We ran ωB97M-V/SMD//B3LYP-D4 on the reaction of HF with Si(OH)F2–OSiH3 (model compound for SiO2) that cleaves the Si–O linkage in aqueous solution (4 extra explicit H2O, [etchant] = 1 M, associative pathway) (remark: this method missed its lab check; the change with temperature is unreliable) and found that its free energy of activation ΔG_act (80 °C, max. rise from reactants or any prior minimum) is 48.5 kJ/mol and its log₁₀(k_TST/s⁻¹) per bond (80 °C, [etchant] = 1 M) is 5.7.

When the aqueous cleavage of the Hf-O bond of Hf(OH)3-OTi(OH)3 (a cluster model of doped or mixed HfO2) by acid hydrolysis with H3O⁺ (3 additional explicit water molecules, 1 M etchant, hydrolysis) is calculated with ωB97M-V/SMD//B3LYP-D4 (remark: this method missed its lab check; the change with temperature is unreliable; the metal has fewer neighbors than in many solids, so may react far more easily than its film; the metal may hold too few waters; ωB97M-V's barriers on metals are below measured ones; forms with a further bridge, which can be much lower, were left out), the free energy of activation ΔG_act (80 °C, max. rise from reactants or any prior minimum) is 63.1 kJ/mol, the log₁₀(k_TST/s⁻¹) per bond (80 °C, [etchant] = 1 M) is 3.5, the free energy of activation ΔG_act (160 °C, max. rise from reactants or any prior minimum) is 65.6 kJ/mol and the log₁₀(k_TST/s⁻¹) per bond (160 °C, [etchant] = 1 M) is 5.0.

When the aqueous cleavage of the Si-O bond of SiF3-OSiH3 (a cluster model of SiO2) by acid hydrolysis with H3O⁺ (no further explicit waters, etchant at 1 mol/L, associative path) is calculated with ωB97M-V/SMD//B3LYP-D4 (remark: this method missed its lab check; the change with temperature is unreliable; with so few waters the barrier may be far off), the free energy of activation ΔG_act (80 °C, max. rise from reactants or any prior minimum) is 117.0 kJ/mol, the log₁₀(k_TST/s⁻¹) per bond (80 °C, [etchant] = 1 M) is -4.4, the free energy of activation ΔG_act (160 °C, max. rise from reactants or any prior minimum) is 127.1 kJ/mol and the log₁₀(k_TST/s⁻¹) per bond (160 °C, [etchant] = 1 M) is -2.4.

When hydrolytic cleavage of the titanium–oxygen bond of the TiO2 model compound Ti(OH)2F-OTi(OH)3 by H2O in an aqueous medium (+3 explicit H2O, pure H2O, hydrolysis) is calculated with ωB97M-V/SMD//B3LYP-D4 (remark: this method missed its lab check; the change with temperature is unreliable; the metal has fewer neighbors than in many solids, so may react far more easily than its film; the metal may hold too few waters; ωB97M-V's barriers on metals are below measured ones; forms with a further bridge, which can be much lower, were left out), the free energy of activation ΔG_act (80 °C, max. rise from reactants or any prior minimum) is 42.9 kJ/mol, the log10 of the Eyring rate constant per bond (s⁻¹) in pure water at 80 °C is 6.5, the free energy of activation ΔG_act (160 °C, max. rise from reactants or any prior minimum) is 51.1 kJ/mol and the log10 of the Eyring rate constant per bond (s⁻¹) in pure water at 160 °C is 6.8.

We ran ωB97M-V/SMD//B3LYP-D4 on the aqueous oxidation of the Si-C bond of Si(OSiH3)(OH)2-CH3 (a cluster model of a low-k organosilicate) by H2SO5 (3 further explicit waters, etchant at 1 mol/L, its parts already together, multistep oxidation) (remark: this method missed its lab check; the change with temperature is unreliable; probably too high, as this functional overestimates saddles with a long O-O bond) and found that its free energy of activation ΔG_act (80 °C, max. rise from reactants or any prior minimum) is 167.5 kJ/mol, its log10 of the Eyring rate constant per bond (s⁻¹) at 80 °C and 1 M preassociated etchant is -11.9, its free energy of activation ΔG_act (130 °C, max. rise from reactants or any prior minimum) is 177.1 kJ/mol and its log10 of the Eyring rate constant per bond (s⁻¹) at 130 °C and 1 M preassociated etchant is -10.0.

We ran ωB97M-V/SMD//B3LYP-D4 on the breaking of the Ge-Si bond in a cluster model of SiGe, GeH2(SiH3)-SiH3, on reaction with OH⁻ in the aqueous phase (cluster-continuum, 1 added explicit waters, etchant at 1 M, direct pathway without adduct intermediate) (remark: this method missed its lab check; the change with temperature is unreliable; with so few waters the barrier may be far off; ωB97M-V's barriers for Ge and SiGe are far above those from measured etch rates) and found that its free energy of activation ΔG_act (80 °C, max. rise from reactants or any prior minimum) is 104.1 kJ/mol and its log₁₀(k_TST/s⁻¹) per bond (80 °C, [etchant] = 1 M) is -2.5.

When Si-N bond scission by aqueous HF in Si(OH)3-NHSiH3 (a model cluster for Si3N4) (no added explicit waters, c(etchant) = 1 mol dm⁻³, via an associative pathway) is calculated with ωB97M-V/SMD//B3LYP-D4 (remark: this method missed its lab check; the change with temperature is unreliable; ωB97M-V's Si-N barriers are far below those from measured etch rates), the free energy of activation ΔG_act (80 °C, max. rise from reactants or any prior minimum) is 56.9 kJ/mol and the log₁₀(k_TST/s⁻¹) per bond (80 °C, [etchant] = 1 M) is 4.4.

We ran ωB97M-V/SMD//B3LYP-D4 on aqueous-phase rupture of the Sn–O linkage by HF in a tin-oxo photoresist modeled as the cluster Sn(CH3)(OH)2-OSn(OH)2CH3 (3 additional explicit water molecules, 1 M etchant, pathway in which the metal first binds the incoming group) (remark: this method missed its lab check; the change with temperature is unreliable; the metal has fewer neighbors than in many solids, so may react far more easily than its film; the metal may hold too few waters; ωB97M-V's barriers on metals are below measured ones; forms with a further bridge, which can be much lower, were left out) and found that its free energy of activation ΔG_act (80 °C, max. rise from reactants or any prior minimum) is 26.0 kJ/mol and its log₁₀(k_TST/s⁻¹) per bond (80 °C, [etchant] = 1 M) is 9.0.

We ran ωB97M-V/SMD//B3LYP-D4 on the aqueous cleavage of the Si-O bond of Si(OH)3-OH by water (helped by H2PO4⁻) (3 extra explicit H2O, [etchant] = 1 M, associative pathway) (remark: this method missed its lab check; the change with temperature is unreliable) and found that its free energy of activation ΔG_act (80 °C, max. rise from reactants or any prior minimum) is 70.7 kJ/mol, its log₁₀(k_TST/s⁻¹) per bond (80 °C, [etchant] = 1 M) is 2.4, its free energy of activation ΔG_act (160 °C, max. rise from reactants or any prior minimum) is 87.3 kJ/mol and its log₁₀(k_TST/s⁻¹) per bond (160 °C, [etchant] = 1 M) is 2.4.

When Si-C bond rupture in the Si(OH)3-CF3 model cluster by OH⁻(aq), representing a pristine or plasma-processed low-k film (3 extra explicit H2O, [etchant] = 1 M, associative pathway) is calculated with ωB97M-V/SMD//B3LYP-D4 (remark: this method missed its lab check; the change with temperature is unreliable), the free energy of activation ΔG_act (80 °C, max. rise from reactants or any prior minimum) is 51.7 kJ/mol and the log₁₀(k_TST/s⁻¹) per bond (80 °C, [etchant] = 1 M) is 5.2.

When the aqueous cleavage of the Ge-Ge bond of Ge(GeH3)3-GeH3 (a cluster model of germanium) by acid hydrolysis with H3O⁺ (3 further explicit waters, etchant at 1 mol/L, direct path with no adduct) is calculated with ωB97M-V/SMD//B3LYP-D4 (remark: this method missed its lab check; the change with temperature is unreliable; ωB97M-V's barriers for Ge and SiGe are far above those from measured etch rates), the free energy of activation ΔG_act (80 °C, max. rise from reactants or any prior minimum) is 203.5 kJ/mol, the log₁₀(k_TST/s⁻¹) per bond (80 °C, [etchant] = 1 M) is -17.2, the free energy of activation ΔG_act (160 °C, max. rise from reactants or any prior minimum) is 217.6 kJ/mol and the log₁₀(k_TST/s⁻¹) per bond (160 °C, [etchant] = 1 M) is -13.3.

We ran ωB97M-V/SMD//B3LYP-D4 on the reaction of HCl with YF2(H2O)–OY(OH)2(H2O) (model compound for Y2O3) that cleaves the Y–O linkage in aqueous solution (with 3 extra waters treated explicitly, 1 mol L⁻¹ preassembled etchant, metal first coordinates the incoming group) (remark: this method missed its lab check; the change with temperature is unreliable; the metal has fewer neighbors than in many solids, so may react far more easily than its film; the metal may hold too few waters; ωB97M-V's barriers on metals are below measured ones; forms with a further bridge, which can be much lower, were left out) and found that its free energy of activation ΔG_act (80 °C, max. rise from reactants or any prior minimum) is 47.4 kJ/mol and its log10 of the Eyring rate constant per bond (s⁻¹) at 80 °C and 1 M preassociated etchant is 5.9.